crystal & system & method & result \\
\hline
[TiCl(OH)(H2O)4]2+ in water & octahedral, singlet & ωB97M-V/SMD//B3LYP-D4 with no outer waters & HOMO energy -11.451 eV; LUMO eigenvalue (state may have diffuse character) -1.415 eV; implicit solvation energy -987.7 kJ/mol; dipole moment relative to the centre of mass 15.44 D \\
[Hf(C2H4NO2)(OH)5]2− in water & pentagonal bipyramidal, singlet, ligand bound by 1 amine N and 1 carboxyl O; ligand, in any protonation state: glycinate & ωB97M-V/SMD//B3LYP-D4 with no outer waters & HOMO energy -9.746 eV; LUMO eigenvalue (state may have diffuse character) 0.906 eV; implicit solvation energy -885.3 kJ/mol; dipole moment relative to the centre of mass 8.83 D \\
[SbF3(OH)2]2− in water & distorted square pyramidal, singlet & ωB97M-V/SMD//B3LYP-D4 with no outer waters & HOMO energy -8.505 eV; LUMO eigenvalue (state may have diffuse character) 1.185 eV; implicit solvation energy -874.9 kJ/mol; dipole moment relative to the centre of mass 3.25 D \\
aqueous C8H6O4 & singlet, protonated at carboxyl O ×2; ligand, in any protonation state: phthalate & ωB97M-V/SMD//B3LYP-D4 with no outer waters & HOMO energy -9.762 eV; LUMO eigenvalue (state may have diffuse character) 0.223 eV; implicit solvation energy -55.5 kJ/mol; dipole moment 5.25 D \\
[VF4(H2O)2] in water & octahedral, doublet & ωB97M-V/SMD//B3LYP-D4 with no outer waters & HOMO energy -10.884 eV; LUMO eigenvalue (state may have diffuse character) -1.442 eV; implicit solvation energy -121.6 kJ/mol; dipole moment 12.54 D \\
aqueous [Cu(HSO4)(H2O)5]⁺ & octahedral, doublet, ligand bound by 1 sulfuryl O, protonated at sulfuryl O; ligand, in any protonation state: sulfate & ωB97M-V/SMD//B3LYP-D4 with no outer waters & HOMO energy -10.893 eV; LUMO eigenvalue (state may have diffuse character) -1.127 eV; implicit solvation energy -478.4 kJ/mol; dipole moment relative to the centre of mass 25.00 D \\
[HfF(OH)3(H2O)2] in water & distorted octahedral, singlet & ωB97M-V/SMD//B3LYP-D4 with no outer waters & HOMO energy -10.765 eV; LUMO eigenvalue (state may have diffuse character) 0.604 eV; implicit solvation energy -186.5 kJ/mol; dipole moment 13.91 D \\
[In(C3H3O4)(H2O)5]2+ in water & octahedral, singlet, ligand bound by 1 carboxyl O, protonated at carboxyl O; ligand, in any protonation state: malonate & ωB97M-V/SMD//B3LYP-D4 with no outer waters & HOMO energy -10.910 eV; LUMO eigenvalue (state may have diffuse character) -0.029 eV; implicit solvation energy -942.3 kJ/mol; dipole moment relative to the centre of mass 15.84 D \\